Simulation summary

Within the Bethe-Salpeter equation for an X-ray absorption spectrum (on r²SCAN's bands), tetragonal scheelite VBiO4 is found to have an O K-edge XANES first-peak cross section (BSE) of 1.61 Mb.

Within the Bethe-Salpeter equation for an X-ray absorption spectrum (on r²SCAN's bands), monoclinic BiSrO3 (element: O, site: O3) (remark: at one of O's 3 sites) is found to have an O K-edge XANES first-peak cross section (BSE) of 1.39 Mb.

KNaTiO3 (C2/c) was studied in the Bethe-Salpeter equation for an X-ray absorption spectrum (on r²SCAN's bands) (remark: at one of O's 2 sites), where its O K-edge XANES first-peak cross section (BSE) equals 1.83 Mb.

NdMoBO6 (P21/c) was studied in the Bethe-Salpeter equation for an X-ray absorption spectrum (on r²SCAN's bands) (remark: at one of O's 6 sites), where its O K-edge XANES first-peak cross section (BSE) equals 1.36 Mb.

Within the Bethe-Salpeter equation for an X-ray absorption spectrum (on r²SCAN's bands), CrZnO4 (No. 63) (remark: at one of O's 2 sites) is found to have an O K-edge XANES first-peak cross section (BSE) of 3.08 Mb.

Within the Bethe-Salpeter equation for an X-ray absorption spectrum (on r²SCAN's bands), Bi2Ba5O2 (No. 12) (element: O) is found to have an O K-edge XANES first-peak cross section (BSE) of 1.28 Mb.

Rb2PO3F (Pnma) was studied in the Bethe-Salpeter equation for an X-ray absorption spectrum (on r²SCAN's bands), where its O K-edge XANES first-peak cross section (BSE) equals 2.45 Mb.

In3AuO6 (No. 2) was studied in the Bethe-Salpeter equation for an X-ray absorption spectrum (on r²SCAN's bands) (remark: at one of O's 3 sites), where its O K-edge XANES first-peak cross section (BSE) equals 1.63 Mb.

Within the Bethe-Salpeter equation for an X-ray absorption spectrum (on r²SCAN's bands), 2H-AlCuO2 (No. 194) is found to have an O K-edge XANES first-peak cross section (BSE) of 1.04 Mb.

Within the Bethe-Salpeter equation for an X-ray absorption spectrum (on r²SCAN's bands), β-CrHgO4 (remark: at one of O's 2 sites) is found to have an O K-edge XANES first-peak cross section (BSE) of 2.93 Mb.

Bi2Ba3O6 (No. 139) was studied in the Bethe-Salpeter equation for an X-ray absorption spectrum (on r²SCAN's bands) (remark: at one of O's 2 sites), where its O K-edge XANES first-peak cross section (BSE) equals 1.94 Mb.

Within the Bethe-Salpeter equation for an X-ray absorption spectrum (on r²SCAN's bands), HoKO2 (No. 166) is found to have an O K-edge XANES first-peak cross section (BSE) of 2.19 Mb.

thorium brannerite (Ti2ThO6) was studied in the Bethe-Salpeter equation for an X-ray absorption spectrum (on r²SCAN's bands) (remark: at one of O's 3 sites), where its O K-edge XANES first-peak cross section (BSE) equals 1.55 Mb.

KSeO2F (No. 11) was studied in the Bethe-Salpeter equation for an X-ray absorption spectrum (on r²SCAN's bands), where its O K-edge XANES first-peak cross section (BSE) equals 1.72 Mb.

Within the Bethe-Salpeter equation for an X-ray absorption spectrum (on r²SCAN's bands), CdCa3O4 (No. 59) (remark: at one of O's 3 sites) is found to have an O K-edge XANES first-peak cross section (BSE) of 1.41 Mb.

Within the Bethe-Salpeter equation for an X-ray absorption spectrum (on r²SCAN's bands), Li5TaO5 (C2/m) is found to have an O K-edge XANES first-peak cross section (BSE) of 1.51 Mb.